rutile (TiO₂), -1.5% (100) biaxial strain / PBE / unit-cell edge length c 2.919 Å / crystallographic density Dx 4.201 g cm⁻³ / mean nearest-neighbor separation 1.945 Å / shortest O–neighbor distance in the first coordination shell 1.945 Å / distance from oxygen to the furthest atom in its first coordination sphere 2.005 Å / out-of-plane strain normal to (100) 1.834 % [measured: unstrained TiO2 (rutile, P42/mnm): a = 4.58, c = 2.95 Å, density 4.25 g/cm³]
Fe3Si (Pm-3m) / PET-OMat-S (machine-learned potential) (remark: without LO-TO splitting) / ω_max(Γ) 340 cm^-1
CuIn₂P (Cmcm, No. 63) / PBEsol / average volume per atom 20.2 Å3/atom
NbCuKN₂ (P4̄m2, No. 115) / PET-OMat-S (machine-learned potential) / average volume per atom 17.5 Å3/atom
In₃As₂Sb (P3m1, No. 156) / PBEsol / ΔEf -0.13 eV/atom
ordered Sc₀.₇₅Ga₀.₂₅N (Pmmm, No. 47) / PET-MAD-S 1.6 (machine-learned potential) / bulk modulus 207 GPa
Al₃B₅Sb₈ (P3m1, No. 156) / PBE+D4 / theoretical E_gap 0.00 eV
ordered Ga₀.₈Al₀.₂N (I4̄, No. 82) / GFN1-xTB (tight binding) / average volume per atom 12.8 Å3/atom
PbSi₂ (C2/m, No. 12) / MS2 / theoretical E_gap 0.00 eV
AlRu₂Ta (P4/mmm, No. 123) / r2SCAN / θD from the mean sound velocity 460.8 K
AlMn₂Sb (P2₁, No. 4) / PBE / average volume per atom 15.2 Å3/atom
Ni3GeSi2 (Pm) / TPSS / near-Fermi-level density of states (DOS, window half-width ≈ 0.4 eV) 0.312 states/eV per atom
InGaAl2P4 (Cm), -4.5% biaxial strain in the (001) plane / PBEsol / distance from gallium to the furthest atom in its first coordination sphere 2.375 Å / out-of-plane strain normal to (001) 3.966 %
Ba3SO6, sheet / LDA / theoretical E_gap 2.96 eV
ZrCl3 (P63/mcm) / r2SCAN (remark: doubtful) / near-Fermi-level density of states (DOS, window half-width ≈ 0.2 eV) 0.279 states/eV per atom
rhombohedral FeF₃, (0001) biaxial strain, ε∥ = +3%, ε⊥ = 0 / r2SCAN / maximum local spin moment 4.204 Bohr magnetons [measured: unstrained FeF3 (rhombohedral, R-3c): ordered moment 4.45 μB (for Fe, neutron diffraction)]